Calculated properties

cubic sodium tungstate by LDA → average electron effective mass 0.53 mₑ
Sc3In2N5 (I4/mmm) by PBEsol → average electron effective mass 0.28 mₑ
wurtzite aluminum phosphide by PBEsol → average electron effective mass 0.32 mₑ
In3Ga2AlSb6 (Cm) by r²SCAN+D3(BJ) → average electron effective mass 0.04 mₑ
HfZrS4 (C2/m), +1% biaxial strain in the (100) plane, other dimensions held by PBE+D3(BJ) (remark: doubtful) → average electron effective mass 0.62 mₑ
Tl3NbSe4 (I-43m) by revTPSS → average electron effective mass 1.27 mₑ
ordered Sn₀.₁₂₅Si₀.₈₇₅C (Pm) by PBEsol → average electron effective mass 0.35 mₑ
fluorite cadmium fluoride (Fm3̄m), -4.5% strain along the [110] axis, no transverse cell relaxation by r2SCAN → average electron effective mass 0.40 mₑ; vs expt.: unstrained CdF2 (Fm-3m): electron mass 0.4 m_e
N₃PSn (Amm2) by LDA → average electron effective mass 0.51 mₑ
W2Mo2S7Se (P3m1) by GFN1-xTB (tight binding) (remark: doubtful: it relaxed to a cell whose proportions differ from the given one's by over 8%) → average electron effective mass 0.85 mₑ
ordered Ba₀.₅Ca₀.₅F₂ (R3̄m), +0.75% (112̄0) biaxial strain by PBE → average electron effective mass 0.51 mₑ
In2Ge2O7 (Fd-3m), -1% biaxial strain in the (110) plane by r2SCAN → average electron effective mass 0.23 mₑ
Ba₂CaWO₆ (barium calcium tungstate) (I4/m), +2.4% (110) biaxial strain by PBE → average electron effective mass 0.89 mₑ
NaOH (Pbcm), +1.5% biaxial strain in the (010) plane, other dimensions held by PBEsol → average electron effective mass 0.43 mₑ
ordered PbS₀.₅Se₀.₅ (P4/nmm) by LDA (remark: doubtful: the gap is so narrow that the bands may be inverted) → average electron effective mass 0.11 mₑ
PbSi5C6 (P31m) by PBE (remark: doubtful) → average electron effective mass 0.77 mₑ